Computed values

HfZrO4 (space group Pca21) (2 + 2 superlattice) was studied in PBEsol, where its mean distance from Zr to its 7 nearest neighbours equals 2.154 Å.